Calculated properties

compound; symmetry; system; method; result
tetragonal HgAg₂SiS₄; I4̄2m, #121; -; r²SCAN; "rms displacement of S along c at 298 K 0.131 angstrom; rms thermal displacement of S atoms normal to the c axis at 298 K 0.133 angstrom"
monoclinic RuInO₄; P2₁/c, #14; for T = 300 K; r²SCAN; "phononic part of the thermal conductivity for heat flow along the crystallographic a axis 12 W/m-K; lattice thermal conductivity along [010] 10 W/m-K; κL along c 12 W/m-K"